Calculated properties

1. amorphous 1:2:1 indium-gallium-zinc oxide, Zn atom (neighbours O at 1.94, 2.00 and 2.13 Å; H at 1.54 Å; nearest metal Zn at 2.83 Å; 1.54 Å from the defect) at an O vacancy with one H 3.9 Å away (charge -1; as H on metal; the missing O was bonded to 2 Ga and 1 Zn; the metals nearest to the vacant site are Ga at 1.3 Å, Ga at 2.1 Å, In at 2.1 Å, Ga at 3.3 Å and Ga at 3.4 Å): LAK on r2SCAN geometries (remark: such values missed their lab check; a learned potential made the glass; metals trap two of the electrons, and in HSE06 such forms are almost never as stable as charge +1; the sign means little, as η is near 1) electric quadrupole interaction constant C_Q(⁶⁷Zn) 27.6 MHz, quadrupolar asymmetry parameter ηQ 1
2. amorphous In-Ga-Zn oxide (In:Ga:Zn = 1:3:2), Zn atom (bonded to 4 O; 2.97 Å from the defect) at an O vacancy (charge +2; the missing O was bonded to 1 In, 2 Ga and 1 Zn; nearest metals In at 2.0 Å, Ga at 2.3 Å, Zn at 2.4 Å, Ga at 2.4 Å and In at 2.7 Å): r2SCAN (remark: such values missed their lab check; a learned potential made the glass; includes a lasting rearrangement of the glass; the sign means little, as η is near 1) electric quadrupole interaction constant C_Q(⁶⁷Zn) 15.7 MHz, quadrupolar asymmetry parameter ηQ 0.95
3. amorphous In-Zn oxide (In:Zn = 1:3), Zn atom (bonded to 4 O at 1.91 to 1.99 Å), defect-free, quenched sample 6: HSE06 on r2SCAN geometries (remark: such values missed their lab check; a learned potential made the glass) electric quadrupole interaction constant C_Q(⁶⁷Zn) 22.7 MHz
4. amorphous gallium-zinc oxide (5:1 Ga:Zn), Zn atom (bonded to 5 O; 3.99 Å from the defect) at an O vacancy (charge +2; the missing O was bonded to 4 Ga; nearest metals Ga at 2.0 Å, Ga at 2.1 Å, Ga at 2.3 Å, Ga at 2.4 Å and Ga at 3.6 Å): HSE06 on r2SCAN geometries (remark: such values missed their lab check; a learned potential made the glass) electric quadrupole interaction constant C_Q(⁶⁷Zn) 29.4 MHz
5. amorphous indium-zinc oxide (1:2 In:Zn), Zn atom (bonded to 4 O; 2.37 Å from the defect) at interstitial H (charge +1; as a hydroxyl; nearest metals Zn at 2.4 Å, Zn at 2.4 Å, Zn at 2.5 Å, Zn at 2.6 Å and In at 2.6 Å): HSE06 on r2SCAN geometries (remark: such values missed their lab check; a learned potential made the glass) electric quadrupole interaction constant C_Q(⁶⁷Zn) 14.5 MHz
6. amorphous 2:3:1 indium-gallium-zinc oxide, Zn atom (bonded to 4 O; 3.89 Å from the defect) at interstitial H (charge -1; as a hydroxyl; nearest metals In at 2.6 Å, In at 2.7 Å, In at 2.7 Å, In at 2.8 Å and In at 2.9 Å): HSE06 on r2SCAN geometries (remark: such values missed their lab check; a learned potential made the glass; it may ionize in a larger cell; metals trap two of the electrons, and in HSE06 such forms are almost never as stable as charge +1; includes a lasting rearrangement of the glass) electric quadrupole interaction constant C_Q(⁶⁷Zn) -20.2 MHz
7. amorphous 5:1:6 indium-gallium-zinc oxide, Zn atom (bonded to 5 O; to 4 O without the defect; 3.80 Å from the defect) at an O vacancy with one H 2.5 Å away (charge -1; as H on metal; the missing O was bonded to 2 In and 2 Zn; the metals nearest to the vacant site are In at 1.6 Å, In at 1.9 Å, In at 2.5 Å, Zn at 2.5 Å and Zn at 2.8 Å): r2SCAN (remark: such values missed their lab check; a learned potential made the glass; it may ionize in a larger cell; metals trap two of the electrons, and in HSE06 such forms are almost never as stable as charge +1; includes a lasting rearrangement of the glass) electric quadrupole interaction constant C_Q(⁶⁷Zn) -22.2 MHz, quadrupolar asymmetry parameter ηQ 0.33
8. amorphous 3:1:2 indium-gallium-zinc oxide, Zn atom (bonded to 4 O; 3.31 Å from the defect) at interstitial H (charge -1; as H on metal; nearest metals In at 1.9 Å, In at 2.0 Å, Zn at 2.3 Å, Zn at 2.8 Å and In at 3.2 Å): r2SCAN (remark: such values missed their lab check; a learned potential made the glass; usually not the lowest form at this charge) electric quadrupole interaction constant C_Q(⁶⁷Zn) 10.9 MHz, quadrupolar asymmetry parameter ηQ 0.72
9. amorphous Ga-Zn oxide (Ga:Zn = 1:2), Zn atom (bonded to 3 O; to 4 O without the defect; 1.61 Å from the defect) at an O vacancy (charge 0; the missing O was bonded to 1 Ga and 3 Zn; nearest metals Zn at 1.6 Å, Zn at 1.7 Å, Ga at 1.8 Å, Zn at 2.3 Å and Zn at 3.5 Å): r2SCAN (remark: such values missed their lab check; a learned potential made the glass; the sign means little, as η is near 1) electric quadrupole interaction constant C_Q(⁶⁷Zn) -16.2 MHz, quadrupolar asymmetry parameter ηQ 0.97
10. amorphous 2:1:2 indium-gallium-zinc oxide, Zn atom (bonded to 5 O; 3.86 Å from the defect) at an O vacancy holding one H (charge -1; as H on metal; the missing O was bonded to 1 In, 1 Ga and 1 Zn; nearest metals Ga at 1.8 Å, Zn at 1.9 Å, Zn at 2.5 Å, In at 2.7 Å and Ga at 3.6 Å): LAK on r2SCAN geometries (remark: such values missed their lab check; a learned potential made the glass; it may ionize in a larger cell; metals trap two of the electrons, and in HSE06 such forms are almost never as stable as charge +1; the sign means little, as η is near 1) electric quadrupole interaction constant C_Q(⁶⁷Zn) 9.1 MHz
11. amorphous In-Zn oxide (In:Zn = 1:5), Zn atom (bonded to 4 O and 1 H; to 4 O without the defect; 1.68 Å from the defect) at an O vacancy holding two H (charge 0; as two H on metals; the missing O was bonded to 4 Zn; nearest metals Zn at 1.9 Å, Zn at 1.9 Å, Zn at 2.3 Å, Zn at 2.4 Å and Zn at 3.1 Å): HSE06 on r2SCAN geometries (remark: such values missed their lab check; a learned potential made the glass) electric quadrupole interaction constant C_Q(⁶⁷Zn) 30.0 MHz
12. amorphous 5:1:3 indium-gallium-zinc oxide, Zn atom (bonded to 3 O; to 4 O without the defect; 1.73 Å from the defect) at an O vacancy (charge 0; the missing O was bonded to 2 In and 2 Zn; nearest metals Zn at 1.6 Å, Zn at 1.7 Å, In at 2.0 Å, In at 2.3 Å and Ga at 3.3 Å): HSE06 on r2SCAN geometries (remark: such values missed their lab check; a learned potential made the glass; the structure isn't a minimum in HSE06; the sign means little, as η is near 1) electric quadrupole interaction constant C_Q(⁶⁷Zn) -12.8 MHz
13. amorphous Ga-Zn oxide (Ga:Zn = 2:1), Zn atom (bonded to 4 O at 1.90 to 1.97 Å), defect-free, quenched sample 8: HSE06 on r2SCAN geometries (remark: such values missed their lab check; a learned potential made the glass) electric quadrupole interaction constant C_Q(⁶⁷Zn) 19.3 MHz
14. amorphous 3:1:1 indium-gallium-zinc oxide, Zn atom (bonded to 6 O; 3.62 Å from the defect) at an O vacancy (charge 0; the missing O was bonded to 2 In and 2 Zn; nearest metals Zn at 1.4 Å, Zn at 1.5 Å, In at 2.4 Å, In at 2.6 Å and Zn at 3.6 Å): LAK on r2SCAN geometries (remark: such values missed their lab check; a learned potential made the glass; the sign means little, as η is near 1) electric quadrupole interaction constant C_Q(⁶⁷Zn) 16.7 MHz
15. amorphous gallium-zinc oxide (1:1 Ga:Zn), Zn atom (bonded to 4 O at 1.90 to 2.06 Å) (the higher in coupling of 2 such), melt-quench model no. 3, without defects: HSE06 on r2SCAN geometries (remark: such values missed their lab check; a learned potential made the glass) electric quadrupole interaction constant C_Q(⁶⁷Zn) 25.2 MHz
16. amorphous 4:2:3 indium-gallium-zinc oxide, Zn atom (bonded to 4 O; 3.22 Å from the defect) at an O vacancy (charge +2; the missing O was bonded to 4 In; nearest metals In at 2.3 Å, In at 2.5 Å, In at 2.6 Å, Zn at 3.2 Å and In at 3.4 Å): r2SCAN (remark: such values missed their lab check; a learned potential made the glass) electric quadrupole interaction constant C_Q(⁶⁷Zn) -31.2 MHz, quadrupolar asymmetry parameter ηQ 0.71